Task: estimate the r2SCAN result for a substrate-free layer, 0.78 nm thick, parallel to the (001) plane of MoSi₂ (I4/mmm) (6-atomic-layer slab, Si-terminated on both sides, unrelaxed spacing of 1.29 Å to the subsurface Mo layer, ordered F adlayer (9.7 atoms/nm²) on the top surface, T = 300 K, transport along [010], projected onto atomic spheres).
Answer: share of the ballistic conductance (layer 6 from the top, Si) 9.2 %

Q: What does HISS + one-dimensional multiphonon theory with HSE06 coupling give for Hf on C's site in C (Fd-3m) (net spin 0 μB at charge 0 and 1 μB at charge -1) (remark: such values missed their lab check badly, and real capture can be far faster)?
A: The direct multiphonon capture cross-section at 300 K (electron capture at charge 0) is 1.8e-15 cm².

Q: What does r2SCAN give for Zn at the Σ9 (221)[1-10] symmetric tilt grain boundary in bcc Mo (substituting on the most compressed Mo site, one solute atom per 0.89 nm²) (remark: this method missed its lab check)?
A: The segregation energy from a substitutional site in bulk Mo (negative if bound) is -1.03 eV.

Q: What does DD-PBE0 on HSE06 geometries give for a vacancy of Ga in zinc-blende GaAs (F-43m) (charge -1, spin 1, about C3v symmetry, nucleus: Ga with 4 As at 2.45 to 2.46 Å, 4.86 Å from the atom with the most spin, mean of 3 alike) (remark: probably depends on the cell's size)?
A: The net spin on the atom (in its Voronoi cell) is 0.000 electrons.

Task: estimate the r²SCAN with HSE06 band edges result for As on N's site in InAl7N8 (Cm) (an ordered alloy, on the 2a site with 4 Al neighbours at a mean 1.94 Å).
Answer: zero phonon line (electron capture at charge +1) 3.27 eV, relaxation energy (electron capture at charge +1) 0.74 eV, mean phonon energy (electron capture at charge +1) 62 meV, lower bound on the Huang Rhys factor (electron capture at charge +1) 11.8, classical barrier to nonradiative capture (electron capture at charge +1) 2.18 eV and emission width at 300 K (electron capture at charge +1) 0.55 eV

Q: What does PBEsol ΔSCF on r²SCAN+rVV10 geometries give for a surface Co atom (bonded to 9 Co, and to O of the adsorbate; 0.1 Å above the adsorbate-free surface's top heavy atom; one of 6 alike) beside reacted O2 (split into 2 × O (on Co)) on clean Co(0001) surface (adsorbed at a surface density of 1.19 × 10¹⁴ per cm²) (remark: other products may be lower; about the mean of a spin-split line)?
A: The core-level Co 2p3/2 binding-energy shift (relative to the substrate's own line) is 0.02 eV.

Task: estimate the RPBE//rev-vdW-DF2 result for iodine transfer from adsorbed SiI₃OCH(CH₂N(CH₃)₂)(CH₃) to the Ni/Si-terminated NiSi(111) surface leaving adsorbed SiI₂OCH(CH₂N(CH₃)₂)(CH₃) (remark: not checked against measurements).
Answer: reaction energy (each species adsorbed separately) -1.22 eV

Task: estimate the r²SCAN+rVV10 result for the reaction [C6H5N]H* + Ta(NtBu)(NMe2)3 → [C6H5N]Ta(NtBu)(NMe2)2* + HNMe2 (Ta(NtBu)(NMe2)3 = (tert-butylimido)tris(dimethylamido)tantalum) at a full inhibitor layer of aniline (bound by aniline → C6H6N* + ½ H2; 1.9 per nm²) on clean Ru(0001) surface (cell footprint 1.57 nm²).
Answer: Bader charge of the reacting H atom at the transition state 0.46 e and Bader charge of the reacting Ta atom at the transition state 2.54 e